Simulation summary

Ba on Sr's site in cubic SrTiO3 (space group Pm-3m) was studied in HSE06 (remark: this charge state isn't settled), where its closest barium–oxygen distance, charge state +2 equals 2.52 Å and its displacement of Ba from the lattice site in charge state +2 equals 0.09 Å. Within r²SCAN, a Ba substitutional on Zr in ordered Hf0.5Zr0.5O2 (space group P21, monoclinic) (ordered alloy) is found to have a closest barium–oxygen distance, charge state 0 of 2.47 Å, a displacement of Ba from the lattice site in charge state 0 of 0.47 Å, a closest barium–oxygen distance, charge state -1 of 2.33 Å and a displacement of Ba from the lattice site in charge state -1 of 0.23 Å.